DFT results

Crystal	Space group	Method	Result
NbNiAl	No. 216	MACE-MPA-0 (machine-learned potential)	bulk modulus K 145 GPa
CaAgGa2Si	No. 44	DFT (LDA)	electronic density of states near the Fermi level (within about 0.2 eV) 0.212 states/eV per atom